DFT results

InGaZnO4 quenched into the amorphous state at 3 K ps⁻¹, In atom (neighbours O at 2.07, 2.10, 2.11, 2.14 and 2.23 Å; nearest metal Ga at 2.93 Å; 2.28 Å from the defect) at an O vacancy (charge +1; the missing O was bonded to 3 In; nearest metals In at 2.1 Å, In at 2.2 Å, In at 2.3 Å, Zn at 2.9 Å and Ga at 3.4 Å) by LAK on r2SCAN geometries (remark: a learned potential made the glass; this form is never the stable one in HSE06) → integrated s spin density within the atom's PAW sphere 0.006 electrons, α minus β p-electron population in the atom's PAW sphere 0.008 electrons, d spin density integrated over the atom's PAW sphere 0.006 electrons